{"compound": "pristine Cu(111) compared to a-SiO2 with a surface OH density of 4.1 per nm²", "system": "initial uptake of tetrakis(ethylmethylamido)hafnium with no inhibitor, precursor pressure of 10 Pa", "method": "transition-state theory on rev-vdW-DF2//r²SCAN+rVV10 (no better than guessing on published processes)", "remark": "this method missed its lab check on sticking probabilities; first steps on ideal surfaces, not a film's selectivity; one patch of a glass that a learned potential made; the slab has a lower form; this approach missed its lab check on selectivity; uptake on Cu(111) may be too high; uptake on SiO2 may be too high", "decadic logarithm of the uptake rate ratio r(Cu(111))/r(SiO2) at 150 °C": 0.0, "decadic logarithm of the uptake rate ratio r(Cu(111))/r(SiO2) at 250 °C": -0.4, "decadic logarithm of the uptake rate ratio r(Cu(111))/r(SiO2) at 350 °C": -1.5}